First-principles data

In on C's site in 3C-SiC (F-43m) was studied in DD-RSH-CAM (remark: a charge may not be stable; an unsure finite-size correction; this method missed its lab check), where its ε(4+/5+) − E_v equals 0.06 eV and its E_c − ε(4+/5+) equals 2.38 eV.